Computed values

formula	case	functional	remark	pKa value at 25 °C
dissociation of [Co(C3H4N2)(H2O)5]³⁺ into [Co(C3H4N2)(OH)(H2O)4]²⁺ and H⁺ in water	ligand, in any protonation state: imidazole	r2SCAN-D4/SMD//B3LYP-D4 with 12 explicit outer waters	the same calculation in ωB97M-V/SMD missed its lab check; the method's mean absolute error on like measurements is 2.6 log units; a species may have a lower form	1.9
reaction [Hg(NO3)(H2O)5]⁺ ⇌ [Hg(NO3)(OH)(H2O)3] + H2O + H⁺ in aqueous solution	ligand, in any protonation state: nitrate	PBE0-D3(BJ)/SMD//B3LYP-D4 with 12 explicit outer waters	the same calculation in ωB97M-V/SMD missed its lab check; the method's mean absolute error on like measurements is 2.2 log units	4.4
aqueous-phase reaction Ba(C6H4O2)(H2O)6 + H2O → Ba(C6H4O2)(OH)(H2O)6⁻ + H⁺	ligand, in any protonation state: catecholate	LC-ωPBE-D3(BJ)/SMD//B3LYP-D4 with no outer waters and a literature proton hydration energy	the same calculation in ωB97M-V/SMD missed its lab check; the method's mean absolute error on like measurements is 4.1 log units	19.4
aqueous equilibrium [Cd(C6H5O7)(H2O)5]⁻ ⇌ [Cd(C6H5O7)(OH)(H2O)2]²⁻ + 2 H2O + H⁺	ligand, in any protonation state: citrate	PBE0-D3(BJ)/SMD//B3LYP-D4 with 12 explicit outer waters	the same calculation in ωB97M-V/SMD missed its lab check; the method's mean absolute error on like measurements is 2.2 log units	7.7